[GGA-PBEsol] BaLuF5 in P4/mmm: static εr = 13
[MACE-MPA-0 (machine-learned potential)] Cu6ScY in P4/mmm, #123: lowest zone-center optical phonon frequency (negative if imaginary) = -71.99 1/cm
[LDA] CV2 in P-3m1, #164, +3% uniaxial strain parallel to [0001] (remark: doubtful): avg. Fermi velocity vF = 1.990 10⁵ m/s
[r²SCAN+rVV10] CHf2N3Nb2 in P-3m1, #164: average DOS within approximately ±0.2 eV of the Fermi level = 0.298 states/eV per atom